DFT results

The C<sub>Al</sub>-Ga<sub>Al</sub> associate in α-Al<sub>2</sub>O<sub>3</sub> (R-3c) (q = +3, S = 1, approximate C1 symmetry) was studied in HSE06 hybrid DFT, where its total aluminum spin population equals -0.04 electrons, its total carbon spin population equals 0.00 electrons, its total gallium spin population equals 0.00 electrons and its total oxygen spin population equals 2.04 electrons.